Simulation summary

r2SCAN+rVV10 predicts that ordered PbS0.5Te0.5 (Cmmm, #65) (remark: doubtful: it includes the strain energy of another functional's geometry) has a ΔE vs. I41/amd order of -28.64 meV atom⁻¹.